DFT results

- orthorhombic NbTiV₂Si₄ in Pmmm: DFT-PBEsol cell parameter a 3.411 Å, b 4.302 Å, c lattice constant 7.461 Å, mass density 5.383 g/cm³, mean nearest-neighbor separation 2.494 Å, shortest Nb–neighbor distance in the first coordination shell 2.605 Å
- monoclinic Bi₅Sb₃Se₁₂ in Pm: r²SCAN+D3(BJ) cell parameter a 11.53 Å, b 4.071 Å, c lattice constant 11.97 Å, mass density 6.970 g/cm³, mean nearest-neighbor separation 2.726 Å, lattice angle β of the conventional cell 90.16 deg
- trigonal GaAlN₂ in P3m1, uniaxially strained by -1% along [0001]: DFT-PBEsol cell parameter a 3.153 Å, c lattice constant 15.12 Å, mass density 4.771 g/cm³, mean nearest-neighbor separation 1.905 Å, shortest N–neighbor distance in the first coordination shell 1.889 Å, distance from nitrogen to the furthest atom in its first coordination sphere 1.954 Å
- monoclinic Zn₂As₃I in C2/c: DFT-PBE cell parameter a 8.083 Å, b 9.371 Å, c lattice constant 7.812 Å, mass density 5.498 g/cm³, mean nearest-neighbor separation 2.534 Å, lattice angle β of the conventional cell 99.93 deg
- orthorhombic HfTiV₂O₈ in Imm2: DFT (LDA) cell parameter a 6.425 Å, b 6.498 Å, c lattice constant 5.897 Å, mass density 6.154 g/cm³, mean nearest-neighbor separation 1.883 Å, shortest V–neighbor distance in the first coordination shell 1.850 Å
- orthorhombic Gd₂Ni₃In₉ in Cmcm: PBE+U cell parameter a 14.08 Å, b 8.184 Å, c lattice constant 10.31 Å
- Os in P63/mmc, +2% biaxial strain in the (11-20) plane: DFT-PBE cell parameter a 2.788 Å, c lattice constant 4.435 Å, mass density 21.50 g/cm³, mean nearest-neighbor separation 2.725 Å, shortest Os–neighbor distance in the first coordination shell 2.725 Å, distance from osmium to the furthest atom in its first coordination sphere 2.788 Å; vs expt.: unstrained Os (hcp, P63/mmc): a = 2.734, c = 4.32 Å, density = 22.59 g/cm³
- monoclinic IrPt₃Si₄ in Pm: DFT-r2SCAN cell parameter a 5.511 Å, b 3.595 Å, c lattice constant 5.988 Å, mass density 12.45 g/cm³, mean nearest-neighbor separation 2.409 Å, lattice angle β of the conventional cell 90.37 deg
- monoclinic Si₂CO₆ in C2, at 2.5 gigapascals: DFT-PBEsol cell parameter a 7.484 Å, b 4.793 Å, c lattice constant 5.051 Å, mass density 3.010 g/cm³, mean nearest-neighbor separation 1.485 Å, shortest O–neighbor distance in the first coordination shell 1.384 Å
- PbSiCSn in P3m1, at 0.5 GPa: rev-vdW-DF2 cell parameter a 3.302 Å, c lattice constant 17.63 Å, mass density 7.301 g/cm³, mean nearest-neighbor separation 2.382 Å, shortest Si–neighbor distance in the first coordination shell 1.832 Å, distance from silicon to the furthest atom in its first coordination sphere 1.990 Å
- tetragonal NaScHf₂O₆ in I-42m, at 16 gigapascals: DFT-PBE cell parameter a 5.364 Å, c lattice constant 8.124 Å, mass density 7.402 g/cm³, mean nearest-neighbor separation 2.104 Å, shortest Sc–neighbor distance in the first coordination shell 2.096 Å, distance from scandium to the furthest atom in its first coordination sphere 2.096 Å
- orthorhombic Eu₂CdSi₃ in Fddd: PBE+U cell parameter a 8.512 Å, b 14.76 Å, c lattice constant 18.36 Å
- beta-zirconium in Im-3m: DFT-r2SCAN cell parameter a 3.580 Å, mass density 6.605 g/cm³, mean nearest-neighbor separation 3.100 Å, d_min(Zr–any atom) 3.100 Å; vs expt.: a = 3.62 Å (β, bcc, phase stable above 867 C), density = 6.45 g/cm³ (β, high-temperature phase, first solid formed on freezing)
- trigonal ZrW₂MoN₄ in P3m1, uniaxially strained by +3% along [11-20]: DFT-r2SCAN cell parameter a 2.897 Å, c lattice constant 11.58 Å, mass density 11.83 g/cm³, mean nearest-neighbor separation 2.185 Å, shortest W–neighbor distance in the first coordination shell 2.166 Å, distance from tungsten to the furthest atom in its first coordination sphere 2.219 Å
- CrW2CN2 in Amm2, +1% uniaxial strain along [100]: DFT-PBEsol cell parameter a 2.789 Å, b 2.823 Å, c lattice constant 14.54 Å, mass density 13.33 g/cm³, mean nearest-neighbor separation 2.130 Å, shortest C–neighbor distance in the first coordination shell 2.165 Å
- monoclinic AlIn₃N₂As₂ in Pm, uniaxially strained by -2.25% along [100]: DFT-PBEsol cell parameter a 5.054 Å, b 3.667 Å, c lattice constant 8.100 Å, mass density 6.077 g/cm³, mean nearest-neighbor separation 2.182 Å, shortest Al–neighbor distance in the first coordination shell 1.875 Å